Relaxed structures from a DFT study of a Si dangling bond (backed by three Si) near the interface of HfO2 on Si(001)

They can include metastable forms and reference structures, such as a clean host or a free molecule. Learned potentials proposed many of the starting structures, and made any amorphous part.

A reaction's end (H4Hf39O90Si104, charge -1, net moment 1 μB), relaxed in HSE06:
237
Lattice="10.8885 0 0 0 10.8885 0 -0.3885 -0.5417 31.6355" pbc="T T T"
O 1.341 9.352 0.187
O 1.191 4.14 0.307
Si 7.64 8.393 0.408
Si 0.171 10.48 0.415
Si 5.375 10.723 0.457
Si 2.408 3.073 0.569
Si 5.838 4.971 0.746
Si 10.873 5.187 0.669
Si 2.398 8.226 0.728
Si 7.449 3.181 0.783
Si 1.238 1.314 1.703
Si 9.333 9.482 1.714
Si 6.541 1.338 1.885
Si 3.981 4.106 1.949
Si 6.697 6.8 1.915
Si 3.936 9.512 1.907
Si 9.31 4.033 1.955
Si 1.14 6.746 1.993
Si 8.023 -0.02 3.139
Si 2.554 0.02 3.203
Si 10.731 2.604 3.17
Si 10.628 8.152 3.224
Si 5.218 2.66 3.312
Si 2.591 5.442 3.294
Si 8.052 5.477 3.318
Si 5.286 8.127 3.252
Si 1.16 9.522 4.543
Si 9.361 1.304 4.568
Si 1.197 4.014 4.554
Si 6.631 4.066 4.596
Si 3.916 6.806 4.646
Si 6.672 9.514 4.552
Si 3.875 1.318 4.658
Si 9.384 6.807 4.681
Si 5.294 -0.043 5.939
Si 10.703 -0.039 5.947
Si 8.008 2.688 5.926
Si 10.762 5.398 5.947
Si 2.521 8.167 5.94
Si 2.526 2.696 5.98
Si 5.272 5.417 5.974
Si 7.989 8.169 5.97
Si 1.163 1.328 7.313
Si 6.644 1.329 7.307
Si 9.372 4.049 7.285
Si 3.905 4.055 7.335
Si 1.206 6.771 7.326
Si 6.636 6.795 7.313
Si 3.913 9.498 7.292
Si 9.354 9.504 7.339
Si 2.552 -0.028 8.631
Si 8.019 5.426 8.624
Si 7.989 -0.026 8.689
Si 5.278 2.683 8.669
Si 10.71 2.698 8.662
Si 2.559 5.419 8.701
Si 5.255 8.133 8.658
Si 10.713 8.125 8.674
Si 3.887 1.317 10.014
Si 9.36 1.349 10.028
Si 1.179 4.043 10.044
Si 6.661 4.081 9.981
Si 9.358 6.751 10.034
Si 1.213 9.497 9.999
Si 6.599 9.491 10.031
Si 3.935 6.775 10.052
Si -0.133 -0.013 11.333
Si 8.015 2.75 11.344
Si 5.224 -0.037 11.377
Si 2.542 2.669 11.386
Si 5.307 5.392 11.373
Si 10.726 5.408 11.405
Si 2.56 8.146 11.366
Si 7.945 8.085 11.351
Si 6.575 1.429 12.619
Si 9.352 9.487 12.578
Si 3.94 4.019 12.711
Si 1.25 6.759 12.728
Si 1.192 1.317 12.784
Si 9.367 4.056 12.788
Si 6.627 6.724 12.796
Si 3.88 9.483 12.785
Si 7.984 0.04 13.773
Si 10.687 8.14 13.925
Si -0.124 2.72 14.149
Si 5.265 2.688 14.111
Si 2.654 5.398 14.068
Si 5.219 8.075 14.118
Si 2.537 -0.034 14.174
Si 7.996 5.369 14.184
Si 6.676 9.597 15.123
Si 9.234 1.31 15.268
Si 9.471 6.769 15.382
Si 1.108 9.41 15.397
Si 3.959 1.299 15.545
Si 1.316 4.09 15.494
Si 6.589 4.019 15.575
Si 3.926 6.705 15.606
Si 8.115 8.349 16.392
Si 10.32 10.595 16.523
Si 1.983 7.605 16.605
Si 5.551 -0.017 16.72
Si 7.674 2.284 16.734
Si 0.335 5.864 16.678
Si 2.917 2.964 16.867
Si 5.146 5.196 17.075
O 9.172 9.489 17.183
O 6.632 1.106 17.296
O 6.996 7.665 17.314
O 4.037 4.013 17.56
H 8.374 2.825 17.926
O 10.594 0.414 17.996
H 2.189 8.04 18.006
O 5.009 9.9 17.956
O -0.034 5.416 18.192
O 2.357 2.329 18.273
O 5.74 5.755 18.505
Hf 5.98 8 18.999
Hf 9.225 10.228 19.277
Hf 0.994 1.394 19.426
O 7.715 8.98 19.408
O 1.679 10.302 19.532
O 3.912 7.899 19.569
Hf 3.685 10.004 19.692
O 10.576 2.837 19.774
O 8.081 0.886 19.881
O 4.322 1.07 19.942
Hf 10.118 4.858 19.935
O 8.584 6.151 19.857
O 5.96 3.013 20.046
Hf 3.927 3.177 20.18
O 10.104 8.756 20.299
Hf 6.825 4.962 20.43
O 2.478 4.574 20.479
O 8.502 3.775 20.62
O 5.485 9.744 20.623
O 6.515 7.125 20.717
O 10.488 0.382 20.756
Hf 6.241 0.91 20.769
O 2.08 1.983 21.045
O 4.81 5.068 21.038
Hf 3.34 6.627 21.124
Hf 8.373 7.85 21.157
Hf 9.213 2.015 21.352
O 0.334 5.279 21.53
Hf 0.853 9.587 21.46
O 1.514 7.652 21.57
O 2.942 10.081 21.622
O 7.612 9.894 21.895
O 7.324 1.938 22.181
O 4.022 2.902 22.224
Hf 1.659 3.815 22.266
O 4.421 7.676 22.319
O 9.136 6.365 22.424
O -0.227 2.822 22.547
O 6.895 4.952 22.484
O 5.242 0.494 22.642
Hf 3.194 0.881 22.72
Hf 5.696 9.123 22.745
O 10.186 8.745 22.848
O 3.035 5.449 22.925
Hf 0.157 6.772 22.989
Hf 5.011 4.539 23.205
O 7.407 7.964 23.239
O 1.077 -0.24 23.254
O 9.23 0.763 23.402
O 2.034 2.263 23.663
Hf 8.616 9.756 23.709
Hf 7.834 6.013 24.014
Hf 0.209 1.485 24.076
Hf 6.778 1.494 24.088
O 0.866 5.053 24.054
O 1.636 7.736 24.341
O 5.961 3.243 24.383
O 6.667 10.363 24.423
O 3.313 -0.246 24.479
O 5.735 5.991 24.515
O 9.937 6.654 24.839
O 4.976 8.588 24.757
Hf 2.614 6 24.939
O 3.665 4.253 25.082
O 8.548 4.421 25.222
Hf 1.667 9.591 25.248
O 0.249 2.862 25.536
O 5.133 1.341 25.607
O 8.853 9.612 25.703
O 0.74 0.412 25.784
O 7.981 1.516 25.768
Hf 10.518 4.807 25.766
O 7.657 7.045 25.841
Hf 4.794 10.275 25.885
Hf 5.683 7.255 26.101
Hf 4.386 3.006 26.394
O 1.417 5.663 26.542
O 3.664 6.829 26.487
Hf 9.422 7.776 26.564
O 0.349 8.728 26.716
O 3.063 9.499 26.772
Hf 7.812 3.284 26.863
O 5.95 4.169 26.907
O 6.229 9.189 27.051
Hf 8.025 -0.138 27.315
O 2.524 2.694 27.346
Hf 0.495 1.827 27.353
O 9.792 3.39 27.359
O 9.907 5.995 27.512
O 4.516 0.309 27.949
O 9.838 0.494 27.86
O 7.129 1.694 28.04
Hf 2.345 6.652 28.114
O 6.118 6.725 28.124
O 8.92 8.903 28.211
O 1.448 0.216 28.546
O 7.837 4.323 28.743
O 3.688 5.273 28.682
Hf -0.057 9.723 28.691
O 4.747 2.937 28.781
Hf 3.133 9.925 28.787
Hf 5.861 4.875 28.896
Hf 10.107 4.626 29.026
O 1.654 8.452 28.976
O 0.545 2.973 29.085
O 6.952 -0.457 29.183
Hf 2.518 3.608 29.169
O 1.219 5.356 29.182
Hf 6.366 8.474 29.188
Hf 5.655 1.153 29.285
O 4.388 8.453 29.257
O 7.484 7.374 30.514
O 10.241 10.233 30.526
O 4.469 -0.013 30.673
O 2.769 2.437 30.766
O 5.386 4.84 30.815
H 7.268 2.294 30.939
O 9.796 5.104 30.921
H 2.66 7.007 31.207
O 6.096 9.031 31.61

A reaction's end (H4Hf39O90Si104, charge -1, net moment 1 μB), relaxed in HSE06:
237
Lattice="10.8885 0 0 0 10.8885 0 -0.3885 -0.5417 31.6355" pbc="T T T"
O 1.244 9.271 0.194
O 1.081 4.089 0.307
Si 7.425 2.967 0.394
Si 7.603 8.397 0.406
Si 0.112 10.438 0.403
Si 5.311 10.701 0.454
Si 2.288 3.025 0.558
Si 6.14 4.96 0.618
Si 10.765 5.141 0.672
Si 2.323 8.167 0.731
H 4.537 4.822 1.145
Si 1.16 1.259 1.694
Si 9.272 9.482 1.716
Si 6.486 1.36 1.834
Si 9.14 3.93 1.824
Si 6.691 6.798 1.938
Si 3.862 9.476 1.885
Si 1.047 6.7 1.996
Si 3.706 3.936 2.157
Si 7.939 -0.019 3.115
Si 10.62 2.585 3.108
Si 2.501 -0.007 3.193
Si 5.208 8.094 3.234
Si 10.566 8.139 3.219
Si 5.21 2.617 3.332
Si 8.027 5.418 3.286
Si 2.452 5.45 3.382
Si 9.294 1.284 4.548
Si 1.104 9.504 4.536
Si 6.607 9.49 4.525
Si 1.071 3.964 4.564
Si 6.588 4.063 4.596
Si 3.814 1.294 4.655
Si 3.862 6.79 4.664
Si 9.331 6.772 4.662
Si 5.24 -0.07 5.926
Si 10.644 -0.053 5.928
Si 7.957 2.67 5.915
Si 7.93 8.142 5.939
Si 2.466 8.159 5.94
Si 2.454 2.67 5.965
Si 5.22 5.396 5.975
Si 10.689 5.381 5.958
Si 1.107 1.305 7.306
Si 6.594 1.307 7.29
Si 3.843 4.031 7.318
Si 9.309 4.029 7.29
Si 1.158 6.752 7.318
Si 6.586 6.781 7.302
Si 3.863 9.484 7.29
Si 9.299 9.479 7.312
Si 2.506 -0.04 8.621
Si 5.229 2.665 8.648
Si 7.967 5.415 8.617
Si 5.211 8.12 8.646
Si 7.946 -0.044 8.667
Si 10.664 2.683 8.651
Si 2.516 5.404 8.688
Si 10.665 8.111 8.655
Si 3.847 1.304 10.002
Si 9.319 1.33 10.012
Si 1.139 4.028 10.03
Si 6.612 4.065 9.966
Si 9.317 6.739 10.02
Si 3.897 6.76 10.038
Si 1.171 9.481 9.983
Si 6.562 9.477 10.016
Si 10.722 -0.024 11.319
Si 7.98 2.74 11.324
Si 2.528 8.137 11.35
Si 7.912 8.076 11.339
Si 5.193 -0.047 11.363
Si 2.508 2.661 11.373
Si 5.271 5.382 11.362
Si 10.69 5.399 11.389
Si 6.55 1.417 12.606
Si 9.324 9.476 12.566
Si 3.907 4.011 12.701
Si 1.219 6.751 12.71
Si 1.164 1.307 12.771
Si 9.336 4.046 12.772
Si 6.598 6.715 12.783
Si 3.853 9.473 12.769
Si 7.965 0.036 13.77
Si 10.666 8.134 13.92
Si -0.147 2.716 14.137
Si 5.245 2.684 14.099
Si 2.628 5.397 14.06
Si 5.199 8.073 14.11
Si 2.518 -0.04 14.162
Si 7.976 5.365 14.173
Si 6.664 9.588 15.12
Si 9.223 1.304 15.265
Si 9.455 6.76 15.379
Si 1.095 9.404 15.389
Si 3.946 1.292 15.532
Si 1.297 4.083 15.485
Si 6.572 4.016 15.564
Si 3.908 6.702 15.598
Si 8.112 8.35 16.395
Si 10.318 10.596 16.528
Si 1.97 7.603 16.606
Si 5.542 -0.018 16.716
Si 7.664 2.285 16.729
Si 0.324 5.858 16.679
Si 2.908 2.961 16.853
Si 5.136 5.197 17.071
O 9.171 9.489 17.181
O 6.62 1.109 17.287
O 6.991 7.666 17.313
O 4.026 4.012 17.541
H 8.364 2.829 17.919
O 10.606 0.407 17.999
H 2.179 8.035 18.008
O 5.01 9.902 17.953
O 2.348 2.317 18.249
O -0.028 5.413 18.195
O 5.734 5.755 18.497
Hf 5.992 8.007 19.006
Hf 9.245 10.228 19.29
Hf 1.015 1.397 19.435
O 7.738 8.976 19.403
O 1.701 10.306 19.54
O 3.93 7.911 19.577
Hf 3.708 10.017 19.703
O 10.599 2.843 19.778
O 8.107 0.894 19.877
O 4.349 1.082 19.936
O 8.607 6.151 19.861
O 5.991 3.02 20.047
Hf 10.145 4.863 19.952
Hf 3.958 3.187 20.203
O 10.127 8.759 20.317
Hf 6.855 4.965 20.435
O 2.512 4.587 20.486
O 8.532 3.78 20.633
O 5.518 9.755 20.62
O 6.537 7.122 20.71
O 10.512 0.386 20.764
Hf 6.269 0.922 20.767
O 2.111 1.999 21.044
O 4.845 5.072 21.052
Hf 3.379 6.641 21.142
Hf 8.391 7.853 21.161
Hf 9.245 2.018 21.362
O 0.37 5.291 21.541
Hf 0.884 9.599 21.475
O 1.554 7.665 21.579
O 2.975 10.093 21.63
O 7.66 9.895 21.888
O 7.356 1.939 22.179
O 4.057 2.909 22.235
Hf 1.693 3.831 22.277
O 4.461 7.695 22.329
O 9.181 6.386 22.429
O 6.938 4.971 22.485
O 5.274 0.499 22.641
O -0.195 2.835 22.552
Hf 3.222 0.889 22.738
Hf 5.733 9.149 22.758
O 3.077 5.459 22.938
O 10.245 8.765 22.872
Hf 0.204 6.79 23.001
Hf 5.055 4.549 23.217
O 7.443 7.973 23.236
O 1.123 -0.207 23.255
O 9.265 0.778 23.405
O 2.067 2.284 23.669
Hf 8.658 9.767 23.714
Hf 7.884 6.024 24.018
Hf 0.244 1.505 24.089
Hf 6.826 1.5 24.092
O 0.914 5.069 24.066
O 6.021 3.254 24.368
O 1.69 7.752 24.353
O 6.721 10.372 24.411
O 3.354 -0.216 24.496
O 5.781 6.009 24.516
O 9.988 6.671 24.846
O 5.011 8.629 24.766
Hf 2.666 6.016 24.958
O 3.722 4.266 25.104
O 8.606 4.438 25.23
Hf 1.714 9.609 25.267
O 0.299 2.883 25.546
O 5.182 1.358 25.615
O 8.899 9.632 25.707
O 0.785 0.433 25.792
O 8.029 1.524 25.773
Hf -0.309 4.833 25.78
O 7.709 7.071 25.831
Hf 4.819 10.305 25.929
Hf 5.734 7.289 26.085
Hf 4.427 3.008 26.422
O 3.722 6.862 26.49
O 1.478 5.696 26.564
Hf 9.47 7.796 26.569
O 0.396 8.748 26.724
O 3.094 9.544 26.792
Hf 7.879 3.29 26.859
O 6.009 4.159 26.896
O 6.277 9.212 27.055
Hf 8.076 -0.133 27.335
Hf 0.545 1.848 27.367
O 2.574 2.713 27.364
O 9.854 3.412 27.372
O 9.962 6.02 27.517
O 9.889 0.517 27.862
O 4.585 0.332 27.993
O 7.195 1.705 28.058
Hf 2.436 6.71 28.142
O 6.183 6.744 28.096
O 8.974 8.925 28.21
O 1.495 0.25 28.569
O 7.898 4.355 28.719
O 3.755 5.293 28.682
Hf 0.001 9.739 28.693
O 4.8 2.958 28.806
Hf 3.198 9.993 28.841
Hf 5.939 4.896 28.856
Hf 10.177 4.658 29.03
O 1.694 8.495 29.003
O 0.609 3.005 29.097
O 6.988 -0.462 29.206
Hf 2.579 3.643 29.181
O 1.29 5.392 29.195
O 4.375 8.403 29.189
Hf 6.358 8.484 29.18
Hf 5.783 1.206 29.362
O 7.477 7.393 30.515
O 10.239 10.238 30.514
O 4.412 -0.067 30.645
O 2.787 2.519 30.836
O 5.485 4.986 30.787
O 9.786 5.14 30.907
H 2.596 6.95 31.217
O 6.037 9.006 31.613
